## tetragonal Cl5 Fr2 Pd1 (P4/mmm, tetragonal)
r2SCAN+rVV10 results
average phonon frequency of the Fr atoms: 44 cm⁻¹
average phonon frequency of the Pd atoms: 171 cm⁻¹
average phonon frequency of the Cl atoms: 168 cm⁻¹

## BiGaCr2S6 (P21/m)
r²SCAN results
average phonon frequency of the Bi atoms: 79 cm⁻¹
average phonon frequency of the Ga atoms: 180 cm⁻¹
average phonon frequency of the Cr atoms: 228 cm⁻¹
average phonon frequency of the S atoms: 257 cm⁻¹

## tetragonal Hf2 La2 O5 S2 (I4/mmm, tetragonal)
r²SCAN results
average phonon frequency of the La atoms: 133 cm⁻¹
average phonon frequency of the Hf atoms: 169 cm⁻¹
average phonon frequency of the O atoms: 407 cm⁻¹
average phonon frequency of the S atoms: 234 cm⁻¹

## LaTa(PO4)2(SO4) (Cc)
r²SCAN results
average phonon frequency of the La atoms: 139 cm⁻¹
average phonon frequency of the Ta atoms: 185 cm⁻¹
average phonon frequency of the P atoms: 643 cm⁻¹
average phonon frequency of the S atoms: 696 cm⁻¹
average phonon frequency of the O atoms: 499 cm⁻¹

## rhombohedral Mo3 W1 (R3̄m, rhombohedral)
r²SCAN results
average phonon frequency of the W atoms: 150 cm⁻¹
average phonon frequency of the Mo atoms: 200 cm⁻¹

## orthorhombic Ba1 S4 Sc2 (Cmcm, orthorhombic)
r²SCAN results
average phonon frequency of the Ba atoms: 95 cm⁻¹
average phonon frequency of the Sc atoms: 199 cm⁻¹
average phonon frequency of the S atoms: 224 cm⁻¹

## monoclinic O4 Pd1 Se1 (C2/c, monoclinic)
r²SCAN results
average phonon frequency of the Pd atoms: 186 cm⁻¹
average phonon frequency of the Se atoms: 325 cm⁻¹
average phonon frequency of the O atoms: 457 cm⁻¹

## hexagonal Ga2 Ni3 Y1 (P6/mmm, hexagonal)
r²SCAN results
average phonon frequency of the Y atoms: 124 cm⁻¹
average phonon frequency of the Ni atoms: 184 cm⁻¹
average phonon frequency of the Ga atoms: 171 cm⁻¹

## hexagonal As2 Ba1 Sr1 (P6̄2m, hexagonal)
r2SCAN+rVV10 results
average phonon frequency of the Ba atoms: 98 cm⁻¹
average phonon frequency of the Sr atoms: 101 cm⁻¹
average phonon frequency of the As atoms: 127 cm⁻¹

## tetragonal C₈H₈Br₂CoN₄ (I4₁22, tetragonal)
r2SCAN+rVV10 results
average phonon frequency of the Co atoms: 179 cm⁻¹
average phonon frequency of the C atoms: 861 cm⁻¹
average phonon frequency of the N atoms: 725 cm⁻¹
average phonon frequency of the H atoms: 1680 cm⁻¹
average phonon frequency of the Br atoms: 95 cm⁻¹

## SrGeO3 (Pm-3m)
r²SCAN results
average phonon frequency of the Sr atoms: 155 cm⁻¹
average phonon frequency of the Ge atoms: 273 cm⁻¹
average phonon frequency of the O atoms: 411 cm⁻¹

## Sn2OF2 (C2/m)
r2SCAN+rVV10 results
average phonon frequency of the Sn atoms: 127 cm⁻¹
average phonon frequency of the O atoms: 410 cm⁻¹
average phonon frequency of the F atoms: 204 cm⁻¹

## monoclinic Cd2 Se1 Te3 Zn2 (C2, monoclinic)
r2SCAN+rVV10 results
average phonon frequency of the Cd atoms: 97 cm⁻¹
average phonon frequency of the Zn atoms: 138 cm⁻¹
average phonon frequency of the Te atoms: 113 cm⁻¹
average phonon frequency of the Se atoms: 150 cm⁻¹

## rhombohedral Ba3 Mg1 S6 U1 (R3̄c, rhombohedral)
r2SCAN+rVV10 results
average phonon frequency of the Ba atoms: 90 cm⁻¹
average phonon frequency of the Mg atoms: 239 cm⁻¹
average phonon frequency of the U atoms: 99 cm⁻¹
average phonon frequency of the S atoms: 210 cm⁻¹

## monoclinic F1 Mo1 O4 Tb1 (P2₁/c, monoclinic)
r²SCAN results
average phonon frequency of the Tb atoms: 136 cm⁻¹
average phonon frequency of the Mo atoms: 298 cm⁻¹
average phonon frequency of the O atoms: 447 cm⁻¹
average phonon frequency of the F atoms: 283 cm⁻¹

## K2CrCl5·H2O (Pnma)
r2SCAN+U results
average phonon frequency of the K atoms: 94 cm⁻¹
average phonon frequency of the Cr atoms: 257 cm⁻¹
average phonon frequency of the O atoms: 444 cm⁻¹
average phonon frequency of the H atoms: 1631 cm⁻¹
average phonon frequency of the Cl atoms: 160 cm⁻¹